rock salt NaCl, +2.25% isotropic strain within the (110) plane by GW (G0W0 from PBE) => calculated E$_{gap}$ 7.84 eV; vs observed: unstrained NaCl (Fm-3m): band gap 8.7 eV (single crystal, direct)
Zr$_2$TiSn$_2$Se$_{10}$ (No. 156), -2.4% strain applied along the [1-100] axis by HSE06+D3 => calculated E$_{gap}$ 0.66 eV
ordered PbS₀.₂Se₀.₂Te₀.₆ (R3m, no. 160) by DFT (LDA) => calculated E$_{gap}$ 0.59 eV
Ba$_4$CoAu (No. 12) by DFT-HSE06 => calculated E$_{gap}$ 0.00 eV
Co$_4$ZnSi$_3$ (No. 146), -0.8% isotropic strain within the (0001) plane by DFT-r2SCAN => calculated E$_{gap}$ 0.00 eV
Li$_2$GeTe$_3$ (No. 44) by MS2 => calculated E$_{gap}$ 0.19 eV
CuAgC$_8$N$_6$ (No. 8) by r2SCAN0 => calculated E$_{gap}$ 5.07 eV
Ag$_2$CdSiS$_3$Te (No. 8), +2.4% isotropic strain within the (001) plane by DFT-PBEsol => calculated E$_{gap}$ 0.43 eV
Mo5Cu2 (C2/m) by BEEF-vdW => calculated E$_{gap}$ 0.00 eV
NiSi (No. 59), under +3.6% shear between [100] and [001] by DFT-PBEsol => calculated E$_{gap}$ 0.00 eV; vs observed: unstrained NiSi (Pnma): band gap 0 eV (metallic, no gap)
Rb$_2$Te$_5$ (No. 12) by HSE12s => calculated E$_{gap}$ 0.99 eV
Pt$_2$Ni$_3$Sn$_4$ (No. 156) by r2SCAN-L => calculated E$_{gap}$ 0.00 eV